Calculated properties

Within DSH, tetragonal Pb2CdS3 (I4/mmm, No. 139) is found to have a theoretical minimum vertical band gap of 1.560 eV.
orthorhombic ordered Ga0.4Al0.6P0.2As0.8 (Imm2, No. 44) (with the lattice vectors of In2Al3PAs4) was studied in r2SCAN+rVV10, where its theoretical minimum vertical band gap equals 1.257 eV.
triclinic C8H7BrO2 (P-1, No. 2) (pressure: 4 GPa) was studied in r2SCAN+D4, where its theoretical minimum vertical band gap equals 2.292 eV.
Within PBE0, cubic Y4C3 (I-43d, No. 220) is found to have a theoretical minimum vertical band gap of 1.754 eV.